Crystal & Space group & Case & Theory & Remark & Result \\
\hline
YNbSe4 & I41/a & - & GGA-PBEsol & doubtful & hole mass (harmonic mean over directions) 0.679 m_e \\
RbLiSnBrCl$_{5}$ & P1, No. 1 & - & r²SCAN & doubtful & hole mass (harmonic mean over directions) 3.754 m_e \\
SnGeB4O6F4 & Cm & - & r2SCAN+rVV10 & - & hole mass (harmonic mean over directions) 1.917 m_e; energy of mixing from SnB2O3F2 and GeB2O3F2 in the P31m structure 1.712 meV/atom \\
B$_{3}$AlNAsP$_{2}$ & Pm, No. 6 & - & GFN1-xTB (tight binding) & - & hole mass (harmonic mean over directions) 0.252 m_e; shear modulus (Hill average) 91.00 GPa; Young's modulus (Hill average) 223.9 GPa; highest zone-centre vibration of the computed cell 765.2 cm⁻¹; energy of mixing from B3AlNP3 and B3AlNAs3 in the Amm2 structure 11.04 meV/atom; Poisson's ratio (Hill average) 0.230 \\
LiScI$_{4}$ & C2/m, No. 12 & sheet, 2 layers & rVV10 & doubtful & hole mass (harmonic mean over directions) 0.688 m_e \\
InAl$_{3}$Ga$_{2}$Te$_{3}$Se$_{3}$ & Cm, No. 8 & - & r2SCAN+D3(BJ) & - & hole mass (harmonic mean over directions) 0.686 m_e; energy of mixing from InGa5Te3Se3 and InAl5Te3Se3 in the Cm structure -6.337 meV/atom \\
Mg$_{3}$ZnHgSTe$_{4}$ & Cm, No. 8 & - & r²SCAN & - & hole mass (harmonic mean over directions) 0.314 m_e \\
K$_{3}$RbAuBr$_{2}$Cl & Pm, No. 6 & - & HLE17 & doubtful & hole mass (harmonic mean over directions) 2.812 m_e \\